With rev-vdW-DF2, we obtain for an AbC BcA-stacked parallel SnS2 bilayer (sites lettered from the bottom, anions in capitals) (remark: not checked against measurements) a vacuum-aligned VBM (upper-side vacuum) of -6.908 eV and an E_CBM − E_vac (top side) of -5.666 eV.
With HSE, we obtain for interstitial H in amorphous In-Zn oxide (In:Zn = 1:5) (remark: a learned potential made the glass; not checked against measurements; the RPA puts such levels lower in energy; some of its traps are shallow in r2SCAN, and may ionise in a larger cell) a standard deviation of the (+1/-1) charge transition level over sites of 0.21 eV and a standard deviation among sites of the charge-state transition level (+1/-1), after any energetically downhill hop in either charge state of 0.26 eV.
Calculations on gas-phase fragmentation of the CoOF2⁻ anion to CoOF⁻ and atomic fluorine with ωB97M-V//ωB97X-D3(BJ) (remark: not checked against measurements; unsure, as CCSD(T) disagrees) yield a dissociation energy at 0 K of 4.21 eV.
Calculations on AlH(CH3)F(ads) → AlHF(ads) + CH3(ads) on RuAl(100) with Al termination with RPBE//rev-vdW-DF2 (remark: this method puts whole depositions too far uphill) yield a ΔE_rxn (species adsorbed separately) of 0.61 eV.